First-principles data

At the HSE level, a substitutionally disordered alloy of CaMg0.75Fe0.25Si2O6 in C2/c, No. 15 shows a calculated band gap of 3.88 eV. According to HSE, a substitutionally disordered alloy of AgInTeS in I-42d, No. 122 has a calculated band gap of 1.08 eV. At the r²SCAN level, La2NiCuGe4 in Amm2, No. 38 shows a calculated band gap of 0.00 eV. According to r²SCAN, CaAgVO4 in Pnma, No. 62 has a calculated band gap of 2.51 eV. According to HSE, a random alloy of LiNb0.875Ta0.125O3 in R3c has a calculated band gap of 5.04 eV. According to HSE, a substitutionally disordered alloy of Gd0.75Sc1.25O3 in Ia-3, No. 206 has a calculated band gap of 5.53 eV. At the r²SCAN level, YZn3N3 in P6_3/mmc, No. 194 shows a calculated band gap of 0.94 eV. According to HSE, a substitutionally disordered alloy of Rh1.5Fe0.5O3 in R-3c, No. 167 has a calculated band gap of 2.18 eV. At the HSE level, a substitutionally disordered alloy of VSbO5 in C2/c, No. 15 shows a calculated band gap of 2.79 eV. According to r²SCAN, ScGaO3 in C2/c, No. 15 has a calculated band gap of 4.19 eV. According to HSE, a substitutionally disordered alloy of HfS0.333Se2.667 in P2_1/m, No. 11 has a calculated band gap of 1.06 eV. At the HSE level, a substitutionally disordered alloy of BeSe0.892Te0.108 in F-43m, No. 216 shows a calculated band gap of 3.26 eV. At the HSE level, a random alloy of Ni0.333Mg0.667Ta2O6 in P42/mnm shows a calculated band gap of 4.44 eV. At the HSE level, a substitutionally disordered alloy of GeS0.5Se1.5 in Fdd2, No. 43 shows a calculated band gap of 2.62 eV. According to HSE, a substitutionally disordered alloy of Mn0.25Mg0.75Te in P6_3mc, No. 186 has a calculated band gap of 3.22 eV. According to r²SCAN+rVV10, MgHg4Se5 in I-4m2 has a calculated band gap of 0.00 eV. At the HSE level, a random alloy of In0.633Sc0.367N in P63mc shows a calculated band gap of 2.18 eV. According to HSE, a substitutionally disordered alloy of Zn0.756Mg0.244Se in F-43m, No. 216 has a calculated band gap of 2.71 eV. At the HSE level, a substitutionally disordered alloy of MgRh0.5Al1.5O4 in Fd-3m, No. 227 shows a calculated band gap of 4.16 eV. At the HSE level, a substitutionally disordered alloy of YGdO3 in Ia-3, No. 206 shows a calculated band gap of 5.38 eV. At the r²SCAN+rVV10 level, Ac2GeI2 in R-3m, No. 166 shows a calculated band gap of 0.67 eV. At the r²SCAN+rVV10 level, BaSrAu in C2/m, No. 12 shows a calculated band gap of 0.00 eV. According to r²SCAN, Sr2MnReO6 in P2_1/c, No. 14 has a calculated band gap of 0.00 eV. At the HSE level, a random alloy of Cu2ZnSi0.875Sn0.125S4 in Pmn21 shows a calculated band gap of 2.29 eV.